DFT results

## Ba2ScO4 (space group I4/mmm)
HSEsol results
average DOS within approximately ±0.2 eV of the Fermi level: 0.651 states/eV per atom

## LuRu3B2 (space group P6/mmm)
r²SCAN results
lattice parameter a: 5.440 Å
unit-cell parameter c: 3.007 Å
density: 10.77 g/cm3
average nearest-neighbor distance: 2.313 Å
measured: a = 5.454 Å (hexagonal CeCo3B2 type)

## CoO$_{2}$Sn (space group No. 194)
HSE06 results
ΔH$_{f}$: -1.01 eV atom⁻¹

## AgCuGa$_{6}$Sc$_{4}$ (space group No. 42)
AM05 results
remark: doubtful: it includes the strain energy of another functional's geometry
ΔH$_{f}$: -0.57 eV atom⁻¹

## Se$_{3}$Sn$_{2}$TeZn$_{2}$ (space group No. 5)
HSE06 results
remark: doubtful: it relaxed to a cell whose proportions differ from the given one's by over 8%
ΔH$_{f}$: -0.46 eV atom⁻¹

## PtS$_{4}$Se$_{2}$Sn$_{2}$ (space group No. 12), +1% biaxial strain in the (100) plane, other dimensions held
rev-vdW-DF2 results
remark: doubtful: the gap is so narrow that the bands may be crossed or inverted
calculated band-gap energy: 0.14 eV

## NiMoF6 (space group R-3)
MGGAC results
calculated minimum direct band gap: 0.962 eV

## Bi$_{2}$O$_{6}$SrZr (space group No. 146), at 2 GPa
HSE06 results
calculated band-gap energy: 4.19 eV

## Pt$_{5}$Sn (space group No. 189)
PBEsol results
C$_{33}$: 332.5 GPa
C$_{44}$: 33.08 GPa
VRH Poisson's ratio: 0.405
aggregate compressional wave velocity V$_{P}$: 4.025 km/s
shear sound speed (polycrystalline): 1.607 km/s
θ$_{D}$^el: 216.2 K

## Al$_{6}$As$_{5}$P (space group No. 21), +0.75% biaxial strain in the (001) plane
r²SCAN results
lattice parameter a: 5.684 Å
b-axis lattice constant: 17.05 Å
unit-cell parameter c: 5.601 Å
density: 3.472 g/cm3
average nearest-neighbor distance: 2.433 Å
distance from aluminum to the closest atom in its first coordination shell: 2.397 Å

## LaLuO$_{6}$Y$_{2}$ (space group No. 156)
PBEsol results
incompressibility: 145 GPa

## BiCaCdK$_{2}$Sb (space group No. 24)
PET-MAD-S 1.6 (machine-learned potential) results
incompressibility: 20 GPa